DFT results

1. CdN₆ in C2, No. 5, under uniaxial strain of +2.4% in the [100] direction, other dimensions fixed: GGA-PBEsol (remark: without LO-TO splitting) highest-frequency Γ mode without LO–TO splitting 2168 cm⁻¹
2. Cd₃Hg₃Se₅Te in P3m1, No. 156, under biaxial strain of -1% in the (10-10) plane: PET-OMat-S (machine-learned potential) V/N 31.0 Å^3/atom
3. VCu in P4/mmm, No. 123: HSE06 hybrid DFT average Fermi velocity 5.104 10⁵ m/s
4. KInS in Pnma, No. 62: rev-vdW-DF2 DOS near EF (about ±0.4 eV) 0.224 states/eV per atom
5. FrScTe2 in P63/mmc: GGA-PBEsol (remark: without LO-TO splitting) highest-frequency Γ mode without LO–TO splitting 239 cm⁻¹
6. Pd₂NiSn in Fm-3m, No. 225, with the lattice vectors of Pd₂AgSn: HSE06 hybrid DFT DOS near EF (about ±0.2 eV) 0.555 states/eV per atom, spin polarisation in the vicinity of the Fermi level -42.09 %, max. atomic spin moment ms 0.996 μ_B
7. ScAlN2 in P4/mmm, at 4 GPa: HSE06 hybrid DFT calculated band gap Eg 1.77 eV
8. MgCdCu₂ in Fm-3m, No. 225: HSE06 hybrid DFT heat of formation -0.09 eV atom⁻¹
9. NH4I in Imm2: r2SCAN meta-GGA (remark: doubtful: two programs disagree under PBEsol) lattice constant c 5.050 Å
10. C in Fd-3m: DSH calculated band gap Eg 5.59 eV [experimental value: band gap = 5.45 eV (diamond, undoped)]
11. CaWO₄ in I4₁/a, No. 88: DD-r2SCANH calculated Eg (direct) 7.028 eV
12. PtZnAg2 in P-6m2: SOGGA V/N 15.2 Å^3/atom
13. Pb₃SnSTe₃ in R3m, No. 160: GGA-PBEsol (remark: without LO-TO splitting) highest-frequency Γ mode without LO–TO splitting 181 cm⁻¹
14. Cd₃Hg₂S₄Te in Imm2, No. 44: HSE06 hybrid DFT calculated band gap Eg 0.72 eV
15. MnFe2In in Fm-3m: PET-OMat-S (machine-learned potential) (remark: not the ground state) longitudinal wave speed cL in a polycrystal 5.395 km s⁻¹, S-wave velocity of the polycrystalline material 2.355 km s⁻¹, Debye temperature from elastic constants 339.6 K
16. RhPt₃ in P4/mmm, No. 123: PBEsol+SOC DOS near EF (about ±0.2 eV) 1.766 states/eV per atom